{"formula": "VLiF6", "sg": "C2/m", "case": "uniaxial ε_[001] = +2.4%, ε⊥ = 0", "xc": "r2SCAN", "energy relative to the unstrained cell [meV/atom]": 0.777, "uniaxial stress, positive in tension [GPa]": 0.797}